Computed values

amorphous SiO<sub>2</sub> with 4.1×10¹⁴ OH/cm², B2H6 adsorbed, 1.45 nm² cell, gas at 10 Pa | transition-state theory on ωB97M-V//r²SCAN+rVV10 (remark: not checked against measurements; one patch of a glass that a learned potential made; the slab has a lower form) | log10 of the equilibrium fractional coverage by the intact molecule, ignoring reactions (250 °C) -7.0
bare W(110), MoF6 adsorbed on a full inhibitor layer of butanethiol (bound by BuSH → C4H9* + S* + ½ H2; 2.7 per nm²), less one molecule per cell,, 1.48 nm² cell, gas at 10 Pa | transition-state theory on rev-vdW-DF2//r²SCAN+rVV10 (remark: not checked against measurements; with estimated vibrations) | log10 of the equilibrium fractional coverage by the intact molecule, ignoring reactions (400 °C) 0.0
amorphous Si<sub>3</sub>N<sub>4</sub> with surface densities of 4.3 NH<sub>2</sub> and 4.3 NH per nm², MoO2Cl2 adsorbed on a full inhibitor layer of acetylacetone (enol) (bound by Hacac + NH2* → C5H7O2* + NH3; 3.4 per nm²), less one molecule per cell,, 1.16 nm² cell, gas at 10 Pa | transition-state theory on optB88-vdW//r²SCAN+rVV10 (remark: not checked against measurements; one patch of a glass that a learned potential made; the slab has a lower form; with estimated vibrations) | log10 of the equilibrium fractional coverage by the intact molecule, ignoring reactions (400 °C) -6.4
amorphous TiO2 with 4.1 OH per nm², carrying the product of O-H* + Ru(tmm)(CO)3 → O-Ru(CO)3(tmm·H)*, H2 adsorbed, 1.46 nm² cell, gas at 10 Pa | transition-state theory on ωB97M-V//r²SCAN+rVV10 (remark: not checked against measurements; one patch of a glass that a learned potential made) | log10 of the equilibrium fractional coverage by the intact molecule, ignoring reactions (250 °C) -8.4